Task: estimate the LAK on r²SCAN geometries result for Cd-doped InAlP2 (P-4m2, 1.4×10²¹ cm⁻³, 12.5% of Al sites substituted) (ordered alloy supercell, periodic charge-neutral doping, pristine r2SCAN lattice constants, SOC not included) (remark: not checked against measurements; the band is ill-defined at some k-points).
Answer: retained spectral weight (unfolded band, Fermi surface) 64 %, Cd-projected weight of the band at E_F 6.1 % and band weight on replaced host atom (undoped, at FS) 0.7 %